DFT results

At the PET-MAD-S 1.6 (machine-learned potential) level, monoclinic Cd₂In₃P₃Se₃Zn in Cm shows a transverse speed of sound in a polycrystal of 2.188 km/s and an elastic Debye temperature of 245.6 K. At the LDA level, tetragonal Ca₃GaZn₂(110) surface in P4/mmm (5.1 Å thick) shows a work function of 2.03 eV. At the r2SCAN level, the (11-20) surface of RbCrSe2 in R-3m (7.6 Å film) shows an ionization potential of 3.62 eV. According to mBEEF, a neutral Se vacancy defect in a sheet of Nb₃Se₂ (Nb-rich environment, 45 atoms per supercell) (remark: doubtful: it includes the strain energy of another functional's geometry) has a formation energy of 0.87 eV. At the HSE06 level, a Mg-for-S substitution (site 1 of 3) in triclinic C₃Cu₂S₃ in P1̄ (on 1 of 12 sublattice sites) shows a density of states within about 0.4 eV of the Fermi level of 0.108 states/eV per atom. According to r2SCAN, neutral Sn on the S site (site 2 of 6) in monoclinic HfS₃SnTe in Cm (24 atoms per supercell, pure elements as reference) (remark: doubtful: it includes the strain energy of another functional's geometry) has a formation energy of 1.77 eV. At the HISS level, orthorhombic NbPRh in Pnma shows a density of states within about 0.4 eV of the Fermi level of 0.418 states/eV per atom. According to HSE06, orthorhombic F₆FeNa₂Zn in Amm2 has a computed band gap of 2.92 eV.